Compound  System  Theory  Largest ∠F–Nb–N [degrees]
gaseous NbF5(NH3)  name: amminepentafluoroniobium  ωB97X-D3(BJ)  179